First-principles data

Formula	Case	Theory	Remark	Built-in potential at zero displacement field (top minus bottom electron barrier) [V]
Mo/o-Hf₀.₅Zr₀.₅O₂/Mo stack in short circuit ((001)-oriented Pca2_1 film, (110)-oriented metal)	8 cation planes thick, ordered alloy, bcc Mo strained to fit the film, single domain, polarization counted from cubic fluorite, with Si in place of all the outermost cations at its top interface	r2SCAN+rVV10	not checked against measurements; an interface reacted; such voltages were far off in lab checks, mostly with the wrong sign	-0.34
(0001)-oriented wurtzite Al₀.₆₇Sc₀.₃₃N between shorted (111)-oriented aluminum electrodes	8 cation planes thick, ordered alloy with zigzag chains of the rarer cation, fcc Al strained to fit the film, abrupt single-domain model, with 1/3 N added for each outermost cation at its top interface	LDA on r2SCAN+rVV10 geometries	not checked against measurements; an electrode reconstructed; such voltages were far off in lab checks, mostly with the wrong sign	-0.13
short-circuited thin-film capacitor of (001)-oriented P4mm PbTiO₃ contacted by the SrO planes of two SrRuO₃(001) electrodes	17 cation planes thick, ending in TiO2, cubic perovskite SrRuO3 strained to fit the film, abrupt single-domain model, with Zr in place of all the outermost cations at its top interface	PBEsol on r2SCAN+rVV10 geometries	not checked against measurements; sensitive to spin; a band edge is near the Fermi level in r2SCAN+rVV10, so carriers may spill into the film; carriers spilled into the film in r2SCAN+rVV10, so barriers and fields reflect a pinned band edge, not the interface; such voltages were far off in lab checks, mostly with the wrong sign	-0.21
a shorted capacitor of polar (Pca21) Hf0.5Zr0.5O2 (001) between W(110) electrodes	8 cation planes thick, ordered alloy, bcc W strained to fit the film, abrupt single-domain model, polarization counted from cubic fluorite, with Nb in place of all the outermost cations and 1/2 O added for each outermost cation at its top interface	r2SCAN+rVV10	not checked against measurements; such voltages were far off in lab checks, mostly with the wrong sign	-0.12
Ru/o-Hf₀.₅Zr₀.₅O₂/Ru stack in short circuit ((111)-oriented Pca2_1 film, (0001)-oriented metal)	6 cation planes thick, ordered alloy, hcp Ru strained to fit the film, abrupt single-domain model, polarization counted from cubic fluorite, with 1/2 O removed for each outermost cation at its top interface	r2SCAN+rVV10	not checked against measurements; such voltages were far off in lab checks, mostly with the wrong sign	-0.27
a shorted capacitor of tetragonal (P4mm) KNbO3 (001) between TiC(001) electrodes	16 cation planes thick, ending in NbO2 below and KO above, rock-salt TiC strained to fit the film, abrupt single-domain model	RPBE on r2SCAN+rVV10 geometries	not checked against measurements; the electrode is strained by up to 8.1%; sensitive to the k-mesh; carriers spilled into the film in r2SCAN+rVV10, so barriers and fields reflect a pinned band edge, not the interface; such voltages were far off in lab checks, mostly with the wrong sign	0.15
t-BaTiO₃(001) (space group P4mm) between Ru-terminated RuAl(001) electrodes in short circuit	16 cation planes thick, ending in TiO2 below and BaO above, CsCl-type RuAl strained to fit the film, abrupt single-domain model	PBEsol on r2SCAN+rVV10 geometries	not checked against measurements; the electrode is strained by up to 5.9%; carriers spilled into the film in r2SCAN+rVV10, so barriers and fields reflect a pinned band edge, not the interface; such voltages were far off in lab checks, mostly with the wrong sign	-0.39
t-PbTiO₃(001) (space group P4mm) between Rh-terminated RhAl(001) electrodes in short circuit	16 cation planes thick, ending in TiO2 below and PbO above, CsCl-type RhAl strained to fit the film, abrupt single-domain model	RPBE on r2SCAN+rVV10 geometries	not checked against measurements; the electrode is strained by up to 7.8%; carriers spilled into the film in r2SCAN+rVV10, so barriers and fields reflect a pinned band edge, not the interface; such voltages were far off in lab checks, mostly with the wrong sign	0.46
a shorted capacitor of polar (Pca21) Hf0.5Zr0.5O2 (001) between Ti-ended TiN(111) electrodes	8 cation planes thick, ordered alloy, rock-salt TiN strained to fit the film, abrupt single-domain model, polarization counted from cubic fluorite, with Ti in place of all the outermost cations at its top interface	PBEsol on r2SCAN+rVV10 geometries	not checked against measurements; sensitive to spin; such voltages were far off in lab checks, mostly with the wrong sign	0.30
t-BaTiO₃(001) (space group P4mm) between Co-terminated CoAl(001) electrodes in short circuit	16 cation planes thick, ending in TiO2 below and BaO above, CsCl-type CoAl strained to fit the film, abrupt single-domain model	r2SCAN+rVV10	not checked against measurements; carriers spilled into the film in r2SCAN+rVV10, so barriers and fields reflect a pinned band edge, not the interface; sensitive to spin; such voltages were far off in lab checks, mostly with the wrong sign	-0.08